| formula | space group | system | functional | remark | surface energy γ [J/m2] |
|---|---|---|---|---|---|
| AuSn3Sb (010) | #14 | film thickness 8.9 Å | r2SCAN | - | 0.42 |
| CaPb | P4/mmm | (110) surface, 10.1 Å film | HSE06 | doubtful: it includes the strain energy of another functional's geometry | 0.47 |
| baria (10-10) | #194 | film thickness 11.7 Å | HSEsol | doubtful: it includes the strain energy of another functional's geometry | 0.51 |
| YbAuIn2 | Cmcm | (001) surface, 11.3 Å film | PBEsol | - | 1.08 |